crystal & space group & case & theory & remark & result \\
\hline
CaMgAl2Si2N6 & P1 & - & r2SCAN & - & average volume per atom 11.1 Å3/atom \\
Sr3MgZrO6 & R-3c & (10-11) surface & r2SCAN & - & surface energy σ 1.08 J m⁻² \\
NaMgPt6Ag2B2 & P6/mmm & - & r2SCAN & - & theoretical density 12.36 g/cm^3; formation energy with respect to competing phases 82 meV atom⁻¹; cohesion energy 4.97 eV per atom; density of states at the Fermi level 0.27 per eV per atom \\
SrTh3Sb2 & P4/nmm & - & r2SCAN+rVV10 & - & magnetic moment 0.00 μB per atom \\
Rh6CuIn5 & C2/m & - & PBEsol & - & bulk modulus B_0 180 GPa \\
LiN3 & C2/m & - & HSE06 & - & computed min. direct gap 5.52 eV \\
In7Cl9 & Pa-3 & - & r2SCAN+rVV10 & - & shear modulus 9 GPa; Young's modulus (Y) 23 GPa \\
Ca3Ir2(3-1-24) & R-3 & - & r2SCAN & - & work function φ 2.93 eV \\
Hf12Re5Os4Au5 & Cmmm & - & r2SCAN & metallic, and in good metals electrons carry most of the heat & average sound velocity v_m 2.62 km s⁻¹; maximum speed of sound in any direction 4.46 km s⁻¹; slowest speed of sound in any crystal direction 2.30 km s⁻¹; Z_ac (polycrystalline) 76.1 MRayl; Cahill minimum thermal conductivity κ_min at 300 K 0.69 W m⁻¹ K⁻¹ \\
LaIn3(BO3)4 & R-3 & - & HSE06 & - & computed energy band gap 4.91 eV \\
WPt8Cu(116) & I4/mmm & - & r2SCAN & - & surface energy σ 1.93 J m⁻² \\
Cd2Zn2Te3Se & C2 & - & r2SCAN+rVV10 & - & bulk modulus B_0 50 GPa \\
SrCa2GeS4 & P3_1 & - & r2SCAN & - & ε_elec from r2SCAN 5.74 \\
RbKTi4W10Bi2 & P4mm & - & r2SCAN+rVV10 & - & bulk modulus B_0 46 GPa \\
Ni2As2O7(0001) & P-3 & - & r2SCAN+rVV10 & - & semilocal ionisation potential IP = E_vac − E_V 9.34 eV; electron affinity χ from a semilocal functional 7.96 eV \\
ZrGe & Fm-3m & - & r2SCAN & - & average volume per atom 20.5 Å3/atom \\